Computed values

Li3VO4 (space group P-43m) by r2SCAN meta-GGA -> density ρ 2.70 g cm⁻³, ΔE vs. competing phases 25 meV/atom, crystal binding energy relative to isolated atoms 5.12 eV per atom